Simulation summary

When Ba2FeAg [R3m] is calculated with DFT (PBEsol), the average DOS within approximately ±0.4 eV of the Fermi level is 1.358 states/eV per atom and the maximum site-projected spin moment is 2.717 μ_B.
We ran r2SCAN meta-GGA on LaCuGa6 [P4/mmm] (on the lattice of LaAgGa6) and found that its avg. NN distance r_NN is 2.654 angstrom and its average nearest-neighbor distance at the 8-coordinate Cu site is 2.610 angstrom.
When LiCaRuGa3 [R3m] (-1.5% biaxial strain in the (0001) plane) is calculated with OFR2, the average DOS within approximately ±0.2 eV of the Fermi level is 0.596 states/eV per atom.
We ran TASK on Pb2MgS3 [P-3m1] and found that its conduction-band effective mass is 0.33 mₑ.
When Sc4In3N7 [R3m] (-3% uniaxial strain along [0001]) is calculated with r2SCAN meta-GGA, the cell length a is 3.260 angstrom, the unit-cell edge length c is 53.35 angstrom, the mass density is 6.312 g cm⁻³, the avg. NN distance r_NN is 2.259 angstrom, the minimum first-shell coordination distance d_min of Sc is 2.235 angstrom and the longest Sc–neighbour distance in the first coordination sphere is 2.264 angstrom.
When Na2AsInTe4 [P2/m] is calculated with DFT (PBEsol), the cell volume per atom is 29 Å³ per atom.
We ran HSE06 hybrid DFT on V2Ir3 [Immm] (at 12 GPa) and found that its calculated VBM–CBM gap is 0.0 eV.
When Rh2O3(II)-type In2O3 (+0.75% uniaxial strain along [010]) is calculated with r2SCAN+D4, the frequency of the lowest Γ-point optical mode (negative values denote imaginary frequencies) is 96.55 1/cm, the direction-averaged optical dielectric constant is 4.663 and the n_∞ (orientational average) is 2.159. Measurements on unstrained In2O3 (Ia-3) find an electronic permittivity of 4.08 (single crystal). Measurements on unstrained In2O3 (cubic, Tl2O3 type, Ia-3) find a refractive index of 2.08 (at 589.3 nm).
We ran r2SCAN meta-GGA on Cu2HgSnTe4 [I-42m] (+1.5% biaxial strain in the (001) plane) and found that its cell length a is 6.352 angstrom, its unit-cell edge length c is 12.14 angstrom, its mass density is 6.487 g cm⁻³, its avg. NN distance r_NN is 2.656 angstrom, its minimum first-shell coordination distance d_min of Sn is 2.816 angstrom and its longest Sn–neighbour distance in the first coordination sphere is 2.816 angstrom. In the lab, unstrained Cu2HgSnTe4 (tetragonal, I-42m) shows a = 6.191 Å and a density of 6.66 g/cm³ (directly measured, not X-ray).
When HfNb4 [R-3m] (on the lattice of TiNb4) is calculated with r2SCAN meta-GGA, the avg. NN distance r_NN is 2.747 angstrom and the average nearest-neighbor distance at the 8-coordinate Hf site is 2.887 angstrom.
We ran DFT (PBEsol) on Si5Sn [I-4m2] and found that its frequency of the lowest Γ-point optical mode (negative values denote imaginary frequencies) is 80.92 1/cm.
When BiInSe3 [R3m] is calculated with r2SCAN+D3(BJ), the formation energy is -0.6 eV/atom.
When Al2NP [Pmn21] (+3% biaxial strain in the (001) plane, other dimensions held) is calculated with HSE06 hybrid DFT, the calculated min. direct gap is 0.950 eV.
We ran SCAN+rVV10 on TiRh4Pt [F-43m] and found that its cell volume per atom is 15 Å³ per atom.
When Mg4S2SeTe [Cm] is calculated with r2SCAN meta-GGA, the avg. distance from Mg to its 4 NNs is 2.573 angstrom.
We ran PBEsol+U+SOC on BaMoSbO6 [P312] and found that its average DOS within approximately ±0.2 eV of the Fermi level is 0.279 states/eV per atom.